Computed values

Formula & Case & Theory & Remark & Result \\
\hline
c-CH₂CH₂CH₂CH₂CH₂CH₂/Ir(100) & - & r2SCAN+rVV10//rev-vdW-DF2 & the same calculation in rev-vdW-DF2 missed its lab check & adsorbate binding energy (negative = attractive) -0.92 eV; energy of formation from CH₄(g) and H₂(g) 3.43 eV \\
GaMe3 adsorbed on Ge(111), with one H on each top Ge atom & non-dissociative adsorption, θ = 0.80 nm⁻² & HSE06-D3//r2SCAN+rVV10 & not checked against measurements & electronic adsorption energy ΔE_ads, exothermic negative -0.54 eV \\
chd adsorbed on Mo(110) precovered with 1.8 CH2CHCHCH2 per nm² & 1.12 nm² cell, chd: 1,3-cyclohexadiene & RPBE//rev-vdW-DF2 & the same calculation in rev-vdW-DF2 missed its lab check on clean surfaces; the layer has a lower arrangement that the search missed & adsorbate binding energy (negative = attractive) -0.60 eV; change in adsorbate binding energy from the clean surface (positive = weakened, negative = strengthened) 0.40 eV \\
HCHO adsorbed on the (111) face of rhodium with an existing adlayer of 1.9 acac/nm² & 1.57 nm² cell, acac: acetylacetonate & RPBE//rev-vdW-DF2 & the same calculation in rev-vdW-DF2 missed its lab check on clean surfaces & adsorbate binding energy (negative = attractive) -0.21 eV \\
Br adsorbed on the clean m-ZrO₂(1̄11) surface & at an adsorbate coverage of 0.75 per square nanometre & RPBE-D3//r2SCAN+rVV10 & not checked against measurements & electronic adsorption energy ΔE_ads, exothermic negative -0.99 eV; Ead referenced to 0.5 Br₂ 0.13 eV \\
C₆H₆ adsorbed on silicon-terminated Mo₃Si(110) after deposition of 17.7 at./nm² of silicon & surface cell area 1.35 nm² & RPBE//rev-vdW-DF2 & the same calculation in rev-vdW-DF2 missed its lab check on clean surfaces; the search may have missed a lower arrangement of the layer & adsorbate binding energy (negative = attractive) 0.32 eV; change in adsorbate binding energy from the clean surface (positive = weakened, negative = strengthened) 0.07 eV \\
Sc(Me-amd)3 adsorbed on Al/Sc-terminated Al3Sc(111) precovered with 6.9 CH3 per nm² & 2.03 nm² cell, Me-amd: N,N'-dimethylacetamidinate & optB88-vdW//rev-vdW-DF2 & the same calculation in rev-vdW-DF2 missed its lab check on clean surfaces & adsorbate binding energy (negative = attractive) -1.23 eV \\
EtOH adsorbed on GaN(0001), with three Cl for every four top Ga atoms & coverage 0.95 per nm², intact & r2SCAN+rVV10 & not checked against measurements; the slab has an unscreened polarization field; a bond of the surface opens & electronic adsorption energy ΔE_ads, exothermic negative -0.82 eV \\
AlH₃(N(CH₃)₃) on the Cl-covered Ru(0001) surface (5.9 Cl nm⁻²) & surface cell area 1.02 nm² & RPBE//rev-vdW-DF2 & the same calculation in rev-vdW-DF2 missed its lab check on clean surfaces & adsorbate binding energy (negative = attractive) -2.13 eV \\
Ni(dmap)2 adsorbed on Ni/Si-terminated NiSi(111) precovered with 1.3 dmap per nm² & 1.54 nm² cell, dmap: 1-dimethylamino-2-propoxide & rev-vdW-DF2 & this method missed its lab check on clean surfaces & adsorbate binding energy (negative = attractive) -4.28 eV \\
Ti(CH3)2Cp2 adsorbed on Si-terminated C54-TiSi2(111) precovered with 8.8 Cl per nm² & surface cell area 1.82 nm² & rev-vdW-DF2 & this method missed its lab check on clean surfaces; the surface itself rearranges; the layer rearranges into a lower form than its reference; may include a further rebuilding of the surface & adsorbate binding energy (negative = attractive) -0.78 eV \\